{"compound": "Ta2Sn3S7Se3", "space_group": "Cm", "method": "r2SCAN+D3(BJ)", "mean distance from Ta to its 6 nearest neighbours [Å]": 2.512}
{"compound": "TaNb2HfO8", "space_group": "Pmmm", "method": "r2SCAN meta-GGA", "mean distance from Ta to its 6 nearest neighbours [Å]": 2.053}